At the DD-PBE0 on HSE06 geometries level, As_Si–F_O in alpha-quartz silicon dioxide (charge +1, spin 1/2, about C1 symmetry, nucleus: Si with 4 O at 1.59 to 1.67 Å, 3.02 Å from the atom with the most spin) (remark: this charge is never the stable one) shows a net spin on the atom (in its Voronoi cell) of 0.000 electrons.
At the PBE0-D3(BJ)//ωB97X-D3(BJ) level, the gas-phase dissociative electron attachment e⁻ + Al(dmae) → Al + dmae⁻ (dmae: 2-dimethylaminoethoxo) (remark: not checked against measurements) shows a thermochemical threshold energy at 0 K of 3.45 eV.
According to r²SCAN+rVV10, tungsten cluster (n = 6) on a bare alpha-phase Al₂O₃(0001) substrate (lowest-energy flat-lying configuration) (remark: the flat form isn't level) has a shortest W-W distance within the cluster of 2.33 Å, a shortest distance to a surface O atom of 2.09 Å, a net Bader charge on the cluster of 0.42 e, a net Hirshfeld spin moment on the cluster of 3.2 μB and an adhesion energy against the free cluster frozen in this shape (positive if bound) of 10.80 eV.
At the HSE level, an N vacancy near the interface of Si3N4 on the polar faces of GaN (4.0 Å into the amorphous Si3N4 from interface 2, the N face, (000-1), of GaN against Si3N4, at a site bonded to 3 Si) (remark: one site in one model; a metastable level; the defect moves or rebonds away from this site; this method missed its lab check) shows a transition level above valence band of GaN (0/-1) of 2.60 eV, a transition level below conduction band of GaN (0/-1) of 0.61 eV, a transition level above valence band of amorphous Si3N4 (0/-1) of 2.20 eV and a transition level below conduction band of amorphous Si3N4 (0/-1) of 2.24 eV.
At the GGA-PBEsol level, Zr_Mo at the 1/2⟨111⟩ edge dislocation in molybdenum in Im3̄m (Burgers vector b = 1/2⟨111⟩, ξ = ⟨112⟩, glide on (110), linear defect density of 1 per 7.7 Å) (remark: the same calculation in r2SCAN missed its lab check in other metals) shows a binding energy to the dislocation (positive if they attract) of 0.94 eV.
At the harmonic transition-state theory on optB88-vdW//rev-vdW-DF2 level, SiH₂CH₃(a) → CH₃(a) + SiH₂(a) on the Si-terminated (111) surface of TiSi₂ with the C54 structure (remark: the same calculation in rev-vdW-DF2 missed its lab check on barriers) shows a log10 of the forward rate constant in s⁻¹ (200 °C) of 3.5, a log10 of the forward rate constant in s⁻¹ (300 °C) of 5.1, a log10 of the forward rate constant in s⁻¹ (400 °C) of 6.3 and a log10 of the backward rate constant in s⁻¹ (300 °C, per site at unit coverages) of 7.7.
According to RPBE, the point defect Hᵢ in tungsten (lowest-energy state along the hop path) (remark: the same calculation in PBEsol missed its lab check) has a lowest principal value of the elastic dipole (positive if it expands the crystal) of 4.9 eV, a middle principal value of the elastic dipole (positive if it expands the crystal) of 5.1 eV and a highest principal value of the elastic dipole (positive if it expands the crystal) of 5.1 eV.
According to LAK on r²SCAN geometries, an In atom (bonded to 5 O; 3.61 Å from the defect) at an O vacancy (charge +2; the missing O was bonded to 1 In and 2 Ga; nearest metals Ga at 2.0 Å, In at 2.1 Å, Ga at 2.3 Å, Zn at 2.7 Å and In at 3.4 Å) in non-crystalline In–Ga–Zn oxide with [In]:[Ga]:[Zn] = 3:1:1 (remark: such values missed their lab check, which had only other elements; a learned potential made the glass) has a quadrupole coupling C_Q of ¹¹⁵In of -304 MHz.
At the ωB97M-V//ωB97X-D3(BJ) level, the gas-phase reaction between SiBr₄ and SiCl₂ yielding the insertion product SiBr₃SiBrCl₂ shows a reaction enthalpy at 298 K of -140.0 kJ/mol, a Gibbs energy of reaction at 100 °C and 1 bar of -79.4 kJ/mol, a Gibbs energy of reaction at 200 °C and 1 bar of -61.9 kJ/mol, a Gibbs energy of reaction at 300 °C and 1 bar of -44.4 kJ/mol and a Gibbs energy of reaction at 400 °C and 1 bar of -26.8 kJ/mol.
According to r²SCAN + Boltzmann transport, Pt₅AgSi in P4/mmm (remark: this method missed its lab check) has a phonon-limited resistivity at 295 K (along a) of 12.5 μΩ cm, a phonon-limited resistivity at 295 K (along c) of 14.9 μΩ cm and a phonon-limited resistivity at 295 K (averaged over directions) of 13.2 μΩ cm.
At the rev-vdW-DF2 level, cyclo[CH(SiCl)CHCHCHCH](ads) → C5H5(ads) + SiCl(ads) over Si-terminated NbSi₂ (101̄2) (remark: this method missed its lab check; the barrier may be too low, as DFT didn't follow the whole path) shows an activation barrier from the adsorbed reactant of 0.52 eV.
According to r²SCAN, a Ga atom (bonded to 4 O; 3.96 Å from the defect) at an O vacancy holding two H (charge +2; as one H on metal and a hydroxyl; the missing O was bonded to 2 Ga and 1 Zn; nearest metals Ga at 2.0 Å, Zn at 2.1 Å, Ga at 2.5 Å, Ga at 3.1 Å and In at 3.4 Å) in glassy InGaZnO₄ (remark: such values missed their lab check; a learned potential made the glass; the sign means little, as η is near 1) has a quadrupole coupling C_Q of ⁷¹Ga of 7.1 MHz and a field-gradient asymmetry η of 1.